Simulation summary

1. Li<sub>2</sub>O<sub>2</sub> [P-62m, hexagonal]: r²SCAN net moment 0.00 μB per atom
2. MgSrSi<sub>2</sub>N<sub>4</sub> [P-62c, hexagonal]: r²SCAN net moment 0.00 μB per atom
3. calcite-type FeBO<sub>3</sub>: r²SCAN net moment 0.00 μB per atom
4. Cu<sub>3</sub>NiLi<sub>2</sub>Ge<sub>2</sub> [P4/nmm, tetragonal]: r²SCAN net moment 0.00 μB per atom
5. α-MnTe [P6<sub>3</sub>/mmc, hexagonal]: GGA-PBE net moment 0.00 μB per atom
6. Ba<sub>3</sub>La<sub>2</sub>Al<sub>2</sub>O<sub>10</sub> [I4/mmm, tetragonal]: r²SCAN net moment 0.00 μB per atom
7. cotunnite-type SrH2 [Pnma]: HSEsol net moment 0.00 μB per atom
8. CrFe<sub>5</sub>O<sub>8</sub> [C2/m, monoclinic]: r2SCAN+U net moment 0.43 μB per atom
9. U<sub>2</sub>NaO<sub>6</sub> [R3, rhombohedral]: r2SCAN+U (remark: the magnetic order is undecided) net moment 0.11 μB per atom
10. AlPt<sub>5</sub>Cr<sub>2</sub> [P4/mmm, tetragonal]: GGA-PBE net moment 0.89 μB per atom
11. HfCs<sub>2</sub>Te<sub>2</sub>Se [Cmc2<sub>1</sub>, orthorhombic]: r²SCAN net moment 0.00 μB per atom
12. PbBi2TiO6 [P21]: r²SCAN net moment 0.00 μB per atom
13. TiCsCl<sub>3</sub> [P6<sub>3</sub>/mmc, hexagonal]: r²SCAN net moment 0.00 μB per atom
14. IrCoTi<sub>6</sub> [Pm-3, cubic]: GGA-PBE net moment 0.00 μB per atom
15. AlLiB<sub>2</sub> [R3m, rhombohedral]: r²SCAN net moment 0.00 μB per atom
16. RuAg<sub>2</sub>O<sub>4</sub> [Fd-3m, cubic]: r²SCAN net moment 0.00 μB per atom
17. CdP<sub>2</sub>O<sub>6</sub> [I4<sub>1</sub>22, tetragonal]: GGA-PBE net moment 0.00 μB per atom
18. Pd<sub>2</sub>MgKH<sub>6</sub> [Fm-3m, cubic]: r²SCAN net moment 0.00 μB per atom
19. S<sub>3</sub>O<sub>4</sub>F<sub>6</sub> [P1, triclinic]: r2SCAN+D4 net moment 0.00 μB per atom
20. Mn<sub>2</sub>ZnO<sub>4</sub> [Fddd, orthorhombic]: r²SCAN net moment 0.00 μB per atom
21. LuPtAl2 [Cmcm]: GGA-PBEsol net moment 0.00 μB per atom
22. Ru<sub>2</sub>MgSc<sub>3</sub> [P4/mmm, tetragonal]: r²SCAN net moment 0.00 μB per atom
23. Pb<sub>2</sub>BaF<sub>6</sub> [Immm, orthorhombic]: PBE0 net moment 0.00 μB per atom
24. MnReN2 [P63/mmc]: r²SCAN net moment 0.00 μB per atom
25. Li2Hg2S3 [I213]: HSE06+D3 net moment 0.00 μB per atom
26. Ni<sub>2</sub>Nb [Immm, orthorhombic]: r²SCAN net moment 0.00 μB per atom
27. TaNb3O6 [R-3]: r²SCAN net moment 0.00 μB per atom
28. BiCdSrNa [F-43m, cubic]: r²SCAN net moment 0.00 μB per atom
29. AlEu<sub>2</sub>Ge<sub>2</sub> [P4/mbm, tetragonal]: r²SCAN net moment 0.00 μB per atom
30. SnSi<sub>3</sub>S<sub>8</sub> [P-4, tetragonal]: r²SCAN net moment 0.00 μB per atom
31. Cu<sub>2</sub>KS<sub>2</sub> [I4/mmm, tetragonal]: r2SCAN+rVV10 net moment 0.00 μB per atom
32. Fe<sub>2</sub>RaSe<sub>4</sub> [I4/m, tetragonal]: r2SCAN+rVV10 net moment 0.00 μB per atom